First-principles data

ωB97M-V//ωB97X-D3(BJ) gives gaseous Pt(OH)(dmap) (name: (1-dimethylamino-2-propoxo)(hydroxo)platinum) a Pt 5d share of the extra electron's orbital in the relaxed anion of 42 %, a Pt 6s share of the extra electron's orbital in the relaxed anion of 31 %, a N 2p share of the extra electron's orbital in the relaxed anion of 12 %, a O 2p share of the extra electron's orbital in the relaxed anion of 5 % and a root-mean-square radius of the extra electron's orbital in the relaxed anion of 1.8 Å.